{"formula": "splitting of MoO2(CH3)Cl* into co-products MoO2Cl* and CH3* on the (110) face of molybdenum", "xc": "harmonic transition-state theory on RPBE//rev-vdW-DF2", "remark": "the barrier may be too low, as DFT didn't follow the whole path", "log10 of the rate constant of the forward reaction in s⁻¹ at 200 °C": 8.9, "log10 of the rate constant of the forward reaction in s⁻¹ at 300 °C": 9.6, "log10 of the rate constant of the forward reaction in s⁻¹ at 400 °C": 10.1, "log10 of the reverse rate constant in s⁻¹ at 300 °C, per site at unit coverages": 5.3}
{"formula": "reaction Ru(cymene)* → Ru* + cymene* on Ru(0001)", "case": "cymene: p-cymene", "xc": "harmonic transition-state theory on r²SCAN+rVV10//rev-vdW-DF2", "remark": "the same calculation in rev-vdW-DF2 missed its lab check on barriers; the saddle has no imaginary mode on a rigid slab", "log10 of the rate constant of the forward reaction in s⁻¹ at 200 °C": 5.6, "log10 of the rate constant of the forward reaction in s⁻¹ at 300 °C": 6.6, "log10 of the rate constant of the forward reaction in s⁻¹ at 400 °C": 7.4, "log10 of the reverse rate constant in s⁻¹ at 300 °C, per site at unit coverages": 3.2}
{"formula": "reaction RhO(cod)* → Rh(cod)* + O* on Rh(211)", "case": "cod: 1,5-cyclooctadiene", "xc": "harmonic transition-state theory on RPBE//rev-vdW-DF2", "log10 of the rate constant of the forward reaction in s⁻¹ at 200 °C": 11.0, "log10 of the rate constant of the forward reaction in s⁻¹ at 300 °C": 11.3, "log10 of the rate constant of the forward reaction in s⁻¹ at 400 °C": 11.6, "log10 of the reverse rate constant in s⁻¹ at 300 °C, per site at unit coverages": 5.5}